DFT results

With MACE-MPA-0+D3(BJ) (machine-learned potential), we obtain for In4NPAs2 (space group I-4, No. 82) an elastic stiffness coefficient c44 of 36.30 GPa, a ν_VRH of 0.343, a Vickers hardness (empirical model) of 3.960 GPa, a polycrystalline longitudinal sound velocity of 4.376 km/s, a transverse wave speed c_T in a polycrystalline solid of 2.142 km/s and a Debye temperature derived from elastic moduli of 249.2 K.
Calculations on Al2GeSiO7 (space group Cm, No. 8) with PBE yield an effective mass of electrons of 0.45 m_e.
Calculations on ordered PtPdGe0.5Si1.5 (space group Pm, No. 6) with SevenNet-0 (machine-learned potential) yield a lowest Γ-point phonon frequency excluding acoustic modes (imaginary reported as negative) of 40.78 cm-1.
With PBE, we obtain for zinc-blende cadmium(II) sulfide an E − E_WZ of 1.21 meV/atom.